Computed values

Task: estimate the r²SCAN+D3 result for Cd3AlSbTe3 (space group R3m).
Answer: formation energy -0.43 eV/atom

Q: What does r²SCANh give for PbCu2O4 (space group I41/a)?
A: The formation energy is -0.84 eV/atom.

Task: estimate the r²SCAN result for LiTlO2 (space group P2/m).
Answer: formation energy -1.20 eV/atom

Q: What does r²SCAN+U give for iron(II) pyroborate (space group P-1)?
A: The formation energy is -2.16 eV/atom.